Relaxed structures from a DFT study of C on Si's site near the interface of nitrided SiO2 on the polar faces of 4H-SiC

They can include metastable forms and reference structures, such as a clean host or a free molecule. Learned potentials proposed many of the starting structures, and made any amorphous part.

A periodic cell (C167H6N26O124Si243), relaxed in HSE06:
566
Lattice="10.6704 11.089 0 -11.524 11.089 0 -0.4669 -0.38 26.8402" pbc="T T T"
C -3.53 11.782 0.563
C 7.569 11.797 0.551
C 3.275 7.289 0.704
C 0.207 7.948 0.702
C 1.613 13.14 0.729
C -9.477 13.159 0.738
C -5.22 17.591 0.657
C 2.864 18.386 0.707
C -0.235 19.024 0.673
C -0.953 2.943 0.809
C -4.764 6.524 0.765
C -1.386 14.015 0.815
C 1.214 5.062 0.885
N -2.722 8.784 0.914
N 8.369 8.785 0.885
N -5.69 9.564 0.895
N 5.406 9.569 0.875
N -0.549 10.965 0.923
N 10.547 10.969 0.908
N 4.584 12.465 0.944
C 0.79 16.143 0.876
N -1.85 5.824 1.03
N -8.648 10.247 0.957
N 2.452 10.242 0.963
N -6.515 12.461 0.951
N -4.427 14.686 0.98
N 6.674 14.698 0.985
N -7.339 15.362 1.003
N 3.769 15.371 0.993
N -2.28 16.9 1.005
Si -6.071 7.856 1.314
Si 5.021 7.85 1.253
Si -1.05 9.285 1.321
Si -3.992 10.004 1.279
Si 7.103 10.009 1.259
Si -1.789 12.215 1.33
Si 9.31 12.226 1.318
Si 1.56 19.637 1.339
Si -1.482 20.373 1.299
Si 0.774 3.335 1.446
Si -2.316 4.136 1.445
Si 2.945 5.513 1.443
Si -3.052 7.076 1.423
Si 1.989 8.547 1.357
Si -6.958 10.755 1.385
Si 4.141 10.756 1.379
Si -9.943 11.416 1.366
Si 1.154 11.407 1.38
Si -4.839 12.984 1.367
Si 6.26 12.993 1.363
Si -7.76 13.674 1.397
Si 3.338 13.675 1.382
Si 0.345 14.414 1.438
Si -2.747 15.213 1.437
Si -5.688 15.861 1.415
Si 5.418 15.867 1.448
Si 2.52 16.605 1.438
Si -3.495 18.155 1.362
Si -0.162 6.251 1.485
Si -0.592 17.331 1.47
C -6.106 7.773 3.22
C 4.994 7.768 3.18
C 1.99 8.496 3.247
C -0.973 9.237 3.229
C -3.969 10.027 3.204
C 7.129 10.03 3.185
C -1.839 12.218 3.23
C 9.259 12.223 3.22
C -3.558 18.139 3.249
C 1.56 19.584 3.236
C -1.402 20.325 3.209
C 0.748 3.334 3.309
C -2.264 4.086 3.311
C 2.881 5.563 3.308
C -0.121 6.287 3.334
C -3.121 7.056 3.295
C -6.958 10.73 3.267
C 4.143 10.732 3.261
C -9.946 11.468 3.257
C 1.153 11.465 3.266
C -4.812 12.942 3.255
C 6.286 12.946 3.252
C -7.808 13.677 3.283
C 3.288 13.679 3.274
C 0.322 14.419 3.303
C -2.692 15.172 3.303
C -5.666 15.919 3.289
C 5.43 15.918 3.313
C 2.455 16.653 3.304
C -0.551 17.373 3.319
Si 6.695 8.295 3.847
Si 8.837 10.486 3.845
Si 0.301 1.604 3.893
Si 2.455 3.829 3.926
Si -0.55 4.56 3.933
Si -3.54 5.327 3.932
Si 4.586 6.062 3.901
Si 1.59 6.785 3.92
Si -1.41 7.537 3.919
Si -4.4 8.297 3.876
Si -7.393 9.004 3.876
Si 3.712 9.001 3.863
Si 0.721 9.737 3.888
Si -2.261 10.485 3.861
Si -5.249 11.228 3.892
Si 5.851 11.229 3.883
Si -8.239 11.956 3.905
Si 2.861 11.957 3.902
Si -0.126 12.691 3.896
Si -3.117 13.439 3.898
Si 7.982 13.441 3.897
Si -6.094 14.181 3.902
Si 5.001 14.178 3.907
Si 2.027 14.918 3.921
Si -0.978 15.646 3.925
Si -3.97 16.416 3.913
Si 4.155 17.151 3.917
Si 1.159 17.874 3.912
Si -1.845 18.623 3.892
Si 0.291 20.827 3.876
C 0.299 1.606 5.783
C 2.447 3.834 5.806
C -0.55 4.568 5.81
C -3.542 5.324 5.811
C 4.581 6.063 5.79
C 1.586 6.789 5.806
C -1.412 7.537 5.803
C -4.405 8.282 5.782
C 6.693 8.281 5.759
C -7.391 9.002 5.782
C 3.712 9.001 5.771
C 0.725 9.735 5.782
C -2.263 10.479 5.764
C 8.834 10.479 5.751
C -5.251 11.226 5.791
C 5.848 11.226 5.782
C -8.236 11.96 5.796
C 2.863 11.961 5.793
C -0.128 12.695 5.785
C -3.113 13.439 5.789
C 7.985 13.439 5.788
C -6.091 14.184 5.79
C 5.005 14.182 5.794
C 2.02 14.923 5.803
C -0.977 15.656 5.803
C -3.968 16.413 5.796
C 4.151 17.151 5.801
C 1.157 17.879 5.801
C -1.843 18.624 5.782
C 0.297 20.824 5.773
Si 0.736 3.333 6.411
Si -2.265 4.083 6.409
Si 2.877 5.563 6.415
Si -0.129 6.303 6.414
Si -3.121 7.049 6.424
Si -6.106 7.783 6.424
Si 4.995 7.782 6.412
Si 2.008 8.512 6.423
Si -0.981 9.257 6.417
Si -3.971 9.998 6.413
Si 7.127 9.996 6.399
Si -6.959 10.727 6.418
Si 4.141 10.727 6.41
Si -9.945 11.457 6.4
Si 1.154 11.458 6.402
Si -1.836 12.198 6.398
Si 9.262 12.196 6.392
Si -4.818 12.949 6.419
Si 6.28 12.947 6.416
Si -7.795 13.688 6.413
Si 3.3 13.689 6.413
Si 0.307 14.424 6.41
Si -2.693 15.173 6.403
Si -5.672 15.913 6.418
Si 5.424 15.912 6.425
Si 2.446 16.652 6.418
Si -0.56 17.393 6.405
Si -3.549 18.138 6.41
Si 1.577 19.601 6.424
Si -1.41 20.344 6.405
C -1.409 1.102 8.271
C 0.736 3.336 8.291
C -2.272 4.089 8.28
C -5.252 4.822 8.313
C 2.879 5.562 8.293
C -0.134 6.309 8.289
C -3.118 7.045 8.316
C -6.107 7.778 8.315
C 4.992 7.777 8.304
C -9.094 8.511 8.323
C 2.005 8.511 8.32
C -0.98 9.261 8.309
C -3.973 9.995 8.307
C 7.125 9.993 8.294
C -6.96 10.726 8.315
C 4.138 10.726 8.307
C -9.941 11.452 8.28
C 1.156 11.454 8.28
C -1.836 12.193 8.276
C -4.82 12.951 8.308
C 6.278 12.951 8.305
C -7.79 13.691 8.291
C 3.305 13.693 8.291
C 0.307 14.427 8.291
C -2.699 15.179 8.276
C -5.677 15.91 8.307
C 2.449 16.652 8.296
C -0.563 17.399 8.283
C -3.545 18.134 8.304
C -1.407 20.348 8.3
Si -1.006 2.837 8.862
Si -3.968 3.593 8.934
Si 1.164 5.096 8.887
Si -1.831 5.805 8.932
Si -4.827 6.547 8.947
Si -2.687 8.773 8.942
Si 5.419 9.494 8.939
Si -11.642 10.982 8.931
Si -0.545 10.984 8.935
Si -3.539 11.718 8.936
Si 7.558 11.717 8.928
Si -6.528 12.454 8.941
Si 4.569 12.455 8.935
Si -9.489 13.166 8.885
Si 1.607 13.168 8.885
Si -1.434 13.928 8.864
Si -4.395 14.682 8.934
Si -7.38 15.415 8.946
Si 3.715 15.417 8.949
Si 0.734 16.187 8.888
Si -2.258 16.894 8.928
Si -5.253 17.635 8.938
Si -0.138 19.11 8.949
Si -3.114 19.861 8.932
Si -7.812 7.279 8.959
Si 3.288 7.279 8.952
Si 0.291 8.022 8.95
Si -5.679 9.495 8.951
Si -8.669 10.234 8.957
Si 2.429 10.235 8.951
C -1.014 2.835 10.709
C 1.165 5.109 10.746
C -9.478 13.155 10.745
C 1.617 13.157 10.745
C -1.442 13.926 10.712
C 0.736 16.2 10.749
C -3.961 3.599 10.827
C -1.827 5.802 10.833
C -4.824 6.547 10.842
C -2.685 8.781 10.835
C 5.412 9.484 10.839
C -11.634 10.992 10.836
C -0.537 10.993 10.839
C -3.538 11.724 10.832
C 7.559 11.723 10.824
C -6.533 12.454 10.837
C 4.563 12.456 10.829
C -4.388 14.687 10.828
C -2.254 16.891 10.83
C -5.25 17.634 10.833
C -3.111 19.869 10.825
C -7.82 7.271 10.866
C 3.279 7.27 10.857
C 0.278 8.018 10.858
C -5.686 9.485 10.851
C -8.676 10.228 10.869
C 2.421 10.229 10.861
C -7.378 15.417 10.854
C 3.717 15.42 10.858
C -0.15 19.107 10.858
Si 0.731 3.335 11.137
Si 0.303 14.425 11.14
Si -1.39 1.144 11.429
Si -2.233 4.064 11.433
Si -3.108 7.05 11.436
Si 7.117 10.001 11.445
Si -1.817 12.235 11.435
Si -4.826 12.963 11.442
Si 6.271 12.963 11.434
Si -2.661 15.154 11.436
Si -3.536 18.138 11.428
Si -5.234 4.823 11.479
Si 2.844 5.541 11.486
Si -0.122 6.277 11.486
Si -6.115 7.753 11.498
Si 4.984 7.751 11.485
Si -9.117 8.495 11.491
Si 1.984 8.495 11.481
Si -0.98 9.282 11.475
Si -3.981 10.002 11.457
Si -6.96 10.726 11.469
Si 4.138 10.727 11.454
Si -9.935 11.485 11.503
Si 1.161 11.485 11.499
Si -7.821 13.689 11.462
Si 3.275 13.691 11.459
Si -5.661 15.912 11.475
Si 2.413 16.632 11.494
Si -0.551 17.367 11.489
Si -1.409 20.371 11.47
C 0.732 3.329 12.86
C 0.304 14.42 12.864
C -1.373 1.173 13.327
C -2.196 4.05 13.349
C -3.099 7.062 13.301
C -3.992 10.013 13.343
C 7.105 10.012 13.331
C 4.133 10.713 13.344
C -1.8 12.262 13.333
C -4.844 12.977 13.313
C 6.253 12.976 13.303
C -3.528 18.152 13.292
C -5.192 4.834 13.394
C 2.822 5.502 13.423
C -0.13 6.253 13.438
C -6.133 7.723 13.421
C 4.966 7.722 13.405
C -9.137 8.484 13.378
C 1.967 8.483 13.366
C -0.985 9.315 13.385
C -6.965 10.713 13.362
C -7.839 13.703 13.372
C 3.258 13.704 13.366
C -2.625 15.141 13.355
C -5.621 15.923 13.389
C 2.392 16.594 13.435
C -0.561 17.343 13.445
C -1.417 20.405 13.379
C -9.934 11.509 13.494
C 1.162 11.507 13.487
Si 0.355 1.842 13.885
Si -2.694 2.359 13.916
Si 2.207 3.737 13.878
Si -0.376 4.383 13.888
Si -3.43 5.334 13.921
Si -7.422 8.982 13.938
Si 3.683 8.982 13.918
Si -2.296 10.557 13.943
Si 8.797 10.557 13.934
Si 5.824 11.253 13.936
Si -0.072 12.931 13.886
Si -3.12 13.448 13.926
Si 1.78 14.826 13.881
Si -0.804 15.473 13.893
Si -3.863 16.426 13.917
Si -1.418 7.586 13.956
Si -4.4 8.267 13.969
Si 6.695 8.267 13.958
Si -5.273 11.256 13.954
Si -8.19 11.983 14.016
Si 2.905 11.98 13.997
Si -6.106 14.221 13.992
Si 4.992 14.218 13.986
Si -1.853 18.678 13.954
Si -6.548 5.962 14.058
Si 4.549 5.963 14.05
Si 1.565 6.731 14.079
Si -10.387 9.747 14.067
Si 0.721 9.743 14.063
Si 1.13 17.822 14.098
C 0.729 3.301 15.173
C 0.303 14.389 15.177
H -4.382 8.261 15.449
H 6.706 8.265 15.438
O -3.12 5.456 15.53
O 3.493 8.936 15.541
O -3.578 16.561 15.53
O -2.713 2.191 15.554
O -7.63 8.937 15.561
O -2.549 10.74 15.577
O 8.544 10.742 15.569
O -7.878 12.073 15.641
O 3.21 12.06 15.62
O -3.133 13.279 15.566
O 4.548 5.681 15.692
N -1.576 7.78 15.671
N -5.225 11.514 15.698
N 5.867 11.504 15.678
N 4.943 14.194 15.748
O 4.123 16.763 15.698
N -2.035 18.885 15.667
N 0.751 9.423 15.807
N -6.154 14.207 15.754
N 0.291 20.526 15.813
N 1.637 6.791 15.858
N 1.182 17.891 15.885
Si -3.6 11.845 16.194
Si 7.488 11.846 16.179
H 0.712 3.273 16.261
Si -8.991 8.447 16.298
Si 2.142 8.431 16.279
Si -6.464 12.575 16.308
Si 4.623 12.557 16.284
H 0.286 14.361 16.264
Si -2.089 6.321 16.428
Si -2.549 17.428 16.427
O -0.721 5.445 16.705
Si -0.596 8.776 16.698
Si -6.507 15.598 16.736
Si 4.587 15.583 16.734
O -1.183 16.548 16.692
Si -1.068 19.89 16.698
Si 0.626 6.256 17.184
Si 0.146 17.367 17.202
O -4.967 5.168 17.71
O -2.86 6.764 17.746
O 0.045 7.681 17.723
O -5.387 16.279 17.701
O -0.436 18.796 17.73
O 2.603 8.414 17.806
O -8.558 8.463 17.832
O -1.262 9.712 17.833
O -3.594 11.937 17.774
O 7.478 11.954 17.757
O 3.493 15.019 17.835
O -3.297 17.87 17.759
O -1.753 20.821 17.835
O -6.59 12.647 17.931
O 4.464 12.605 17.9
O -7.578 15.043 17.864
Si -4.199 6.331 18.524
Si -4.638 17.438 18.533
O 1.179 5.655 18.612
O -5.112 7.657 18.705
O 5.97 7.672 18.715
O 0.625 16.767 18.657
O 0.341 0.665 18.818
Si -7.487 13.712 18.799
Si 3.562 13.674 18.752
O -0.173 11.773 18.909
O -8.958 13.09 19.005
O 2.084 13.07 18.977
Si -1.069 10.458 19.249
Si 10.038 10.515 19.221
Si 2.473 8.855 19.337
O -5.084 10.331 19.315
O 6.075 10.326 19.341
O 2.044 10.412 19.335
Si -3.891 11.438 19.27
Si 7.208 11.488 19.267
Si -8.639 8.856 19.38
O -8.985 10.433 19.447
Si -9.763 11.845 19.596
Si 1.296 11.825 19.595
Si -5.559 8.822 19.738
Si 5.546 8.838 19.755
O -2.537 10.751 19.775
O 8.613 10.929 19.79
O -3.617 5.777 19.918
O -4.089 16.878 19.934
Si 0.722 6.361 20.042
O -7.148 8.727 19.976
O 3.952 8.811 19.971
O 1.452 7.832 20.082
O -4.056 12.787 20.142
O 6.958 12.836 20.116
Si 0.196 17.494 20.084
O 0.975 18.942 20.109
O -0.91 6.165 20.151
O 4.186 13.889 20.216
O -6.893 13.953 20.284
O -1.442 17.372 20.301
O -0.357 9.807 20.595
O -0.796 20.952 20.575
Si -2.266 5.488 20.761
O -2.541 14.966 20.849
Si -2.781 16.586 20.838
O -2.163 3.86 20.897
O -4.868 8.461 21.142
O 6.191 8.435 21.172
O 1.053 11.914 21.207
O -10.102 12 21.185
Si -3.203 2.691 21.339
Si -3.533 13.769 21.329
O 1.263 5.679 21.42
O 0.758 16.76 21.419
Si 4.687 13.719 21.738
Si -10.879 10.723 21.844
Si -6.322 13.781 21.791
Si 0.256 10.647 21.868
O -4.876 14.495 21.883
O 6.107 14.487 21.887
O -2.518 6.127 22.214
O 7.698 10.286 22.184
O -3.442 10.395 22.174
O -6.048 12.229 22.179
O 5.025 12.187 22.164
O -3.235 17.03 22.326
O -2.522 1.769 22.484
Si -4.472 9.207 22.5
Si 6.613 9.155 22.537
O -2.814 12.896 22.491
O 3.538 14.227 22.739
O -0.554 0.099 22.795
O 1.304 9.876 22.844
O -9.827 9.96 22.814
O -0.951 11.111 22.812
O -7.314 14.363 22.914
Si 1.406 5.813 23.021
Si -2.509 11.393 23.019
Si 8.547 11.377 23.005
Si 0.817 16.884 23.024
O -5.756 9.848 23.229
O 5.359 9.845 23.274
O -3.781 8.141 23.449
Si -3.35 6.6 23.492
O 2.477 6.947 23.457
O 7.22 8.058 23.509
Si -6.208 11.36 23.532
Si 4.888 11.357 23.544
O 1.815 18.061 23.488
O 2.008 4.441 23.59
O 1.402 15.496 23.579
Si -3.991 17.584 23.63
O -4.667 5.684 23.705
O -0.608 17.188 23.72
O 0.016 6.132 23.777
O -7.77 11.353 23.84
O 3.327 11.334 23.867
O -5.399 16.765 23.919
Si 2.751 14.758 24.038
Si 3.368 3.812 24.17
Si 2.121 10.326 24.181
Si -9.026 10.411 24.154
O -6.538 7.299 24.609
O -2.886 11.085 24.58
O 8.189 11.079 24.572
Si -5.808 5.866 24.824
O -2.398 6.564 24.773
Si 3.103 7.476 24.839
Si -8.119 7.558 24.788
O -5.361 11.95 24.797
O 5.741 11.997 24.784
O 3.783 15.757 24.783
O 4.706 7.143 24.912
O 2.786 9.048 24.906
O -8.492 9.107 24.923
O -2.974 17.518 24.864
O 4.296 4.882 25.013
C 5.277 5.88 24.984
Si -0.921 6.071 25.098
O -9.935 11.32 25.123
O 2.214 13.62 25.055
Si -1.452 17.104 25.103
O 0.042 2.255 25.231
O 1.162 11.175 25.167
O -0.465 13.19 25.231
O -8.753 13.745 25.157
O -2.756 2.354 25.342
O -3.228 13.432 25.361
O -1.109 4.498 25.48
Si -3.903 11.938 25.527
Si 7.202 11.965 25.517
O -1.511 15.519 25.474
Si 1.519 1.744 25.699
Si 1.025 12.708 25.691
Si -1.312 2.933 25.833
Si -1.765 13.965 25.836
O 2.478 6.748 26.147
O -0.292 7.163 26.149
O -5.413 16.906 26.104
O 2.127 17.843 26.139
O -0.762 18.209 26.118
O -5.008 5.922 26.219
H 0.787 4.687 26.637
H 0.363 15.767 26.628
